Calculated properties

According to r2SCAN+rVV10, Fe8Co (I4/mmm) has a formation energy of 0.68 eV per atom.
According to HSE06, In2Cs3I5 (C2/m) has a formation energy of -1.27 eV per atom.
At the BEEF-vdW level, Co2SrGe2 (I4/mmm) shows a formation energy of -0.39 eV per atom.
According to HSE06, Sn2CdCuSb4 (I-4) has a formation energy of 0.00 eV per atom.
According to r²SCAN, Sn2CaSe2S (Amm2) has a formation energy of -1.05 eV per atom.
According to PBEsol, AgPd2S3 (P-3m1) has a formation energy of -0.30 eV per atom.
At the optB88-vdW level, Mo2YB6 (P6/mmm) (remark: doubtful: it includes the strain energy of another functional's geometry) shows a formation energy of -0.42 eV per atom.
According to PBEsol, Sc3BC3 (P4/mmm) has a formation energy of -0.58 eV per atom.